Simulation summary

hydrogenated amorphous silicon carbide (SiC:H) with 42% H (modelled as Si40C44H60), reaction Si-H + CH3OH → Si-OCH3 + H2 of one molecule with one Si-H bond, at one 1.49 Å bond picked for a low transition state, with the attacked Si bonded to 1 H and 3 C, and the leaving H to 1 Si / r2SCAN+rVV10 (remark: barely checked against measurements; the glass is a bond-switching model; probably about 0.2 eV too low, to judge by coupled cluster on molecules) / barrier height ΔE‡ relative to the infinitely separated molecule and glass 1.08 eV / E_act with respect to the molecule's most favorable state next to the bond 1.52 eV
amorphous TiSi2O6, reaction Si-O + H2O → Si-OH + H-O of one molecule with one Si-O bond, at one 1.61 Å bond picked as typical, with the attacked Si bonded to 4 O, and the leaving O to 2 Si at an angle of 155° to the bond / PBE0-D3(BJ) on r2SCAN+rVV10 geometries (remark: barely checked against measurements; a learned potential made the glass; other bonds change too; probably about 0.2 eV too low, to judge by coupled cluster on molecules; the search is unsure in glasses with a metal) / barrier height ΔE‡ relative to the infinitely separated molecule and glass 1.28 eV
hydrogenated amorphous carbon (a-C:H, 36 at.% H, C96H54 cell), reaction C=C + HBr → C(Br)-CH of one molecule with one C=C bond, at one 1.34 Å bond picked for a low transition state, with the attacked C bonded to 3 C, and the double bond's other C to 1 H and 2 C at angles of 119° and 126° to the bond / r2SCAN on r2SCAN+rVV10 geometries (remark: barely checked against measurements; the glass is a bond-switching model; probably about 0.2 eV too low, to judge by coupled cluster on molecules) / barrier height ΔE‡ relative to the infinitely separated molecule and glass 0.81 eV
vitreous Y2Si2O7, reaction Si-O + NH3 → Si-NH2 + H-O of one molecule with one Si-O bond, one reaction site chosen for a low transition state: 1.61 Å bond, attacked Si 4-fold coordinated by O, leaving O linked to 1 Si and 2 Y, making angles of 120° and 130° with the bond / PBE0-D3(BJ) on r2SCAN+rVV10 geometries (remark: barely checked against measurements; a learned potential made the glass; other bonds change too; probably about 0.2 eV too low, to judge by coupled cluster on molecules; the search is unsure in glasses with a metal; the attacked bond doesn't fully break; a higher saddle may lie on the way) / barrier height ΔE‡ relative to the infinitely separated molecule and glass 0.67 eV
vitreous La2Hf2O7, reaction Hf-O + NH3 → Hf-NH2 + H-O of one molecule with one Hf-O bond, at one typical bond / r2SCAN on r2SCAN+rVV10 geometries (remark: barely checked against measurements; a learned potential made the glass; probably about 0.2 eV too low, to judge by coupled cluster on molecules; the search is unsure in glasses with a metal; the attacked bond doesn't fully break) / barrier height ΔE‡ relative to the infinitely separated molecule and glass 2.53 eV
clean InAs(001) beta2(2x4), reaction H2O(g) → OH* + H* (dissociative adsorption) at the two atoms of one dimer (bare As and bare As), topmost dimer, cell area 2.96 nm² / r2SCAN+rVV10 (remark: this method missed its lab check on barriers; a higher saddle may lie on the way) / energy of the transition state above the separated reactants 1.92 eV / reverse barrier 0.66 eV
diamond (111) face with all other surface sites capped by H atoms, reaction NH3(g) → NH2* + H* (dissociative adsorption) at two neighbouring top atoms (bare C and bare C), 0.88 nm² simulation cell / r2SCAN+rVV10 (remark: this method missed its lab check on barriers; a spin crossing wasn't calculated; a structure isn't fully relaxed; its electronic state is in doubt) / energy of the transition state above the separated reactants 0.30 eV
hydrogenated amorphous silicon, with 10% H (modelled as H12Si108), reaction Si-H + HBr → Si-Br + H2 of one molecule with one Si-H bond, at one 1.49 Å bond picked for a low transition state, with the attacked Si bonded to H at 1.49, Si at 2.37, Si at 2.42 and Si at 2.48 Å, and the leaving H to 1 Si / r2SCAN+rVV10 (remark: barely checked against measurements; a learned potential made the glass; other bonds change too; some cells of the glass have a lower form; probably about 0.2 eV too low, to judge by coupled cluster on molecules; the highest of 3 saddles; a higher saddle may lie on the way; the gap nearly closes, so one determinant may be unreliable) / barrier height ΔE‡ relative to the infinitely separated molecule and glass 0.31 eV
fluorine-terminated bixbyite-type In2O3(111) with a F surface density of 3.4 nm⁻², ligand transfer F* + Al(CH3)3 → CH3* + AlF(CH3)2, which hands CH3 to a top In atom (originally bonded to 3 O and 3 F; already with 2 CH3 in place of as many F; already 2.7 Å from its original site), in-plane supercell area: 1.78 nm2 / r2SCAN+rVV10 (remark: this method missed its lab check on barriers; a higher saddle may lie on the way) / ΔE_TS (relative to the separated reactants) -1.02 eV
amorphous Si2N2O, reaction Si-N + H2S → Si-SH + H-N of one molecule with one Si-N bond, at one 1.72 Å bond picked for a low transition state, with the attacked Si bonded to 1 O and 3 N, and the leaving N to 3 Si at angles of 87° and 122° to the bond / r2SCAN+rVV10 (remark: barely checked against measurements; a learned potential made the glass; probably about 0.2 eV too low, to judge by coupled cluster on molecules; the attacked bond doesn't fully break) / barrier height ΔE‡ relative to the infinitely separated molecule and glass 1.17 eV / E_act with respect to the molecule's most favorable state next to the bond 0.86 eV
BSG (Si30B8O72, B:Si = 4:15), reaction B-O + H2 → B-H + H-O of one molecule with one B-O bond, attack on B in one BO3 unit, breaking a representative 1.36 Å bond to the O that bridges 1 B and 1 Si at 149° / r2SCAN+rVV10 (remark: barely checked against measurements; the glass is a bond-switching model; probably about 0.2 eV too low, to judge by coupled cluster on molecules) / barrier height ΔE‡ relative to the infinitely separated molecule and glass 2.03 eV / E_act with respect to the molecule's most favorable state next to the bond 2.12 eV
vitreous As2Se3, reaction As-Se + H2 → As-H + H-Se of one molecule with one As-Se bond, one site chosen for a low-lying TS, d(As–Se) = 2.44 Å, ∠As–Se–As = 84°, 3 Se on the attacked As, 2 As on the leaving Se / r2SCAN on r2SCAN+rVV10 geometries (remark: barely checked against measurements; a learned potential made the glass; other bonds change too; probably about 0.2 eV too low, to judge by coupled cluster on molecules) / barrier height ΔE‡ relative to the infinitely separated molecule and glass 1.20 eV / E_act with respect to the molecule's most favorable state next to the bond 0.87 eV